DFT results

crystal  system  functional  remark  shortest bond from adsorbate O to surface Ga [Å]  shortest bond from adsorbate Si to surface O [Å]  shortest hydrogen bond (O-H···O, from the surface's H to the acceptor) [Å]  largest change in Si-O bond length on adsorption [Å]  largest change in C-O bond length on adsorption [Å]
Si(OEt)4 adsorbed on amorphous InGaZnO4 with 6.9 OH per nm²  associative (non-dissociative) adsorption at 0.86 nm⁻²  r2SCAN+rVV10  partly dissociated, with a bond stretched by over 18%; one small patch, and a learned potential made the glass; the surface is metastable, as it has a lower form; a bond of the surface opens  1.87  1.69  1.68  0.300  0.019